Q: What does r2SCAN+rVV10 give for a C atom (in C6H14O3V; bonded to 3 H and C; one of 4 alike) of the adsorbed product of the step O-H* + VO(OiPr)3 → O-VO(OiPr)2* + iPrOH on SiO$_{2}$(101) (α-cristobalite, single SiOH: 4.9 nm⁻²) (θ = 0.61 nm⁻²) (remark: the product may have lower forms)?
A: The bond distance R(C–H) is 1.09 angstrom, the d_C-C is 1.51 angstrom and the vertical position with respect to the top non-H surface atom prior to adsorption is 3.2 angstrom.